DFT results

* cubic Y2O3 (Ia-3), Ge on Y's site, charge 0, spin 1/2, on the Y site with 6 O at a mean 2.28 Å, about C3 symmetry, nucleus: Y with 6 O at 2.26 to 2.31 Å, 5.17 Å from the atom with the most spin, mean of 3 alike: DD-PBE0 on HSE06 geometries (remark: this charge is never the stable one; the isotropic part lacks core polarization) ⁸⁹Y isotropic hyperfine coupling constant -0.49 MHz, anisotropic ⁸⁹Y hyperfine parameter b (A∥ = a + 2b) -0.03 MHz